{"formula": "CoNi3Ge2Si2", "sg": "Pm, #6", "xc": "DFT (PBE)", "electronic DOS in a window of about ±0.4 eV centered on the Fermi energy [states/eV per atom]": 0.344}
{"formula": "LiBi", "sg": "P4/mmm, #123", "xc": "r2SCAN meta-GGA", "electronic DOS in a window of about ±0.4 eV centered on the Fermi energy [states/eV per atom]": 0.312}
{"formula": "AlBN2", "sg": "P3m1", "case": "neutral N vacancy (next to 1 Al and 3 B), 36-atom cell", "xc": "DFT (PBE)", "net spin magnetisation per cell [Bohr magnetons]": 0.921, "maximum site-projected spin moment [Bohr magnetons]": 0.259}
{"formula": "Janus PtSSe", "sg": "P3m1, #156", "case": "two-dimensional (2D) nanosheet, 2 ML", "xc": "DFT (PBEsol)", "remark": "doubtful", "electron affinity (EA) [eV]": 5.4}